First-principles data

AuCuCa₂As₂ (space group P-6m2, #187) by r2SCAN → Cu 3d electron count per atom (filled states) 9.8, barycentre of the filled part of the Cu 3d band referenced to the Fermi energy -3.67 eV, Au 5d electron count per atom (filled states) 9.5, barycentre of the filled part of the Au 5d band referenced to the Fermi energy -5.92 eV, As 4s electron count per atom (filled states) 1.7, barycentre of the filled part of the As 4s band referenced to the Fermi energy -12.02 eV
PdBa₃ (space group Pnma, #62) by r2SCAN → Ba 5p electron count per atom (filled states) 6.0, barycentre of the filled part of the Ba 5p band referenced to the Fermi energy -14.49 eV, Pd 4d electron count per atom (filled states) 9.7, barycentre of the filled part of the Pd 4d band referenced to the Fermi energy -2.76 eV
PdAs₂F₈ (space group C2/m, #12) by r2SCAN+rVV10 → Pd 4d electron count per atom (filled states) 8.4, centre of gravity of the occupied Pd 4d states with respect to the top of the valence band -1.28 eV, As 4s electron count per atom (filled states) 1.6, centre of gravity of the occupied As 4s states with respect to the top of the valence band -7.65 eV, As 4p electron count per atom (filled states) 1.3, centre of gravity of the occupied As 4p states with respect to the top of the valence band -5.58 eV
Ga₂MnY₆ (space group P-62m, #189) by r2SCAN → Ga 4p electron count per atom (filled states) 2.6, barycentre of the filled part of the Ga 4p band referenced to the Fermi energy -1.35 eV
IrAlBiO₆ (space group P-31c, #163) by r2SCAN → Bi 6s electron count per atom (filled states) 1.8, centre of gravity of the occupied Bi 6s states with respect to the top of the valence band -8.72 eV, Bi 6p electron count per atom (filled states) 1.2, centre of gravity of the occupied Bi 6p states with respect to the top of the valence band -4.74 eV, Al 3p electron count per atom (filled states) 0.6, centre of gravity of the occupied Al 3p states with respect to the top of the valence band -4.91 eV
Mo5B3 (space group I4/mcm) by r2SCAN → Mo 4d electron count per atom (filled states) 5.1, barycentre of the filled part of the Mo 4d band referenced to the Fermi energy -3.50 eV, B 2p electron count per atom (filled states) 2.5, barycentre of the filled part of the B 2p band referenced to the Fermi energy -4.40 eV
Zn₃PdSc₆ (space group P2₁/m, #11) by r2SCAN → Sc 3d electron count per atom (filled states) 2.0, barycentre of the filled part of the Sc 3d band referenced to the Fermi energy -1.47 eV, Pd 4d electron count per atom (filled states) 9.2, barycentre of the filled part of the Pd 4d band referenced to the Fermi energy -3.81 eV, Zn 3d electron count per atom (filled states) 9.9, barycentre of the filled part of the Zn 3d band referenced to the Fermi energy -7.18 eV
PbBi4Te7 (space group P-3m1) by r2SCAN+rVV10 → Te 5s electron count per atom (filled states) 1.9, centre of gravity of the occupied Te 5s states with respect to the top of the valence band -10.78 eV, Te 5p electron count per atom (filled states) 4.4, centre of gravity of the occupied Te 5p states with respect to the top of the valence band -2.27 eV
LaCu3Ti4O12 (space group Im-3) by r2SCAN+U → Ti 3d electron count per atom (filled states) 1.9, barycentre of the filled part of the Ti 3d band referenced to the Fermi energy -5.38 eV, O 2p electron count per atom (filled states) 4.9, barycentre of the filled part of the O 2p band referenced to the Fermi energy -4.72 eV
Sn₄PdSr (space group Cmcm, #63) by r2SCAN → Pd 4d electron count per atom (filled states) 9.3, barycentre of the filled part of the Pd 4d band referenced to the Fermi energy -3.76 eV, Sn 5s electron count per atom (filled states) 1.6, barycentre of the filled part of the Sn 5s band referenced to the Fermi energy -7.14 eV, Sn 5p electron count per atom (filled states) 2.7, barycentre of the filled part of the Sn 5p band referenced to the Fermi energy -3.07 eV
PdMgLaSi₂ (space group I-4m2, #119) by r2SCAN → Si 3p electron count per atom (filled states) 3.2, barycentre of the filled part of the Si 3p band referenced to the Fermi energy -2.90 eV
MnLuF₇ (space group P2₁/m, #11) by r2SCAN+U → F 2p electron count per atom (filled states) 5.5, centre of gravity of the occupied F 2p states with respect to the top of the valence band -2.22 eV
Sn₂CoMg₂ (space group P2₁/m, #11) by r2SCAN → Co 3d electron count per atom (filled states) 8.2, barycentre of the filled part of the Co 3d band referenced to the Fermi energy -1.48 eV, Sn 5s electron count per atom (filled states) 1.6, barycentre of the filled part of the Sn 5s band referenced to the Fermi energy -7.61 eV, Sn 5p electron count per atom (filled states) 3.4, barycentre of the filled part of the Sn 5p band referenced to the Fermi energy -2.82 eV
In₂Pt₃As (space group Cmcm, #63) by r2SCAN → As 4s electron count per atom (filled states) 1.7, barycentre of the filled part of the As 4s band referenced to the Fermi energy -11.89 eV, As 4p electron count per atom (filled states) 3.4, barycentre of the filled part of the As 4p band referenced to the Fermi energy -4.73 eV
Lu4O4Se3 (space group Amm2) by r2SCAN → Lu 5d electron count per atom (filled states) 1.3, centre of gravity of the occupied Lu 5d states with respect to the top of the valence band -4.26 eV, Lu 4f electron count per atom (filled states) 14, centre of gravity of the occupied Lu 4f states with respect to the top of the valence band -4.21 eV, O 2p electron count per atom (filled states) 4.9, centre of gravity of the occupied O 2p states with respect to the top of the valence band -4.21 eV
C₂₄H₂₂FeN₄O₂ (space group P-1, #2) by r2SCAN+rVV10 → C 2p electron count per atom (filled states) 2.8, centre of gravity of the occupied C 2p states with respect to the top of the valence band -5.55 eV, O 2p electron count per atom (filled states) 4.7, centre of gravity of the occupied O 2p states with respect to the top of the valence band -3.34 eV